Simulation summary

With r²SCAN, we obtain for GaMg$_2$ (space group P$\bar{6}$2m) a formation energy from the elements of -0.16 eV per atom. Measurements on GaMg2 (P-62c) find a formation enthalpy of -27.2 kJ/mol (derived from measured fusion and liquid mixing enthalpies, fusion and mixing calorimetry).

Calculations on AuPdSrSi$_2$ (space group I$\bar{4}$m2) (+2.4% uniaxial strain along [110]) with GGA-PBEsol (remark: without LO-TO splitting) yield a maximum zone-center phonon frequency (no LO-TO splitting) of 355 1/cm.

With WC, we obtain for SrMg4Sc (space group F-43m) (+0.8% uniaxial strain along [110]) a mean atomic volume of 26.4 Å³ per atom.

With rVV10, we obtain for TlIn3H4O4 (space group P1) a frequency of the lowest Γ-point optical mode (negative values denote imaginary frequencies) of 36.21 1/cm.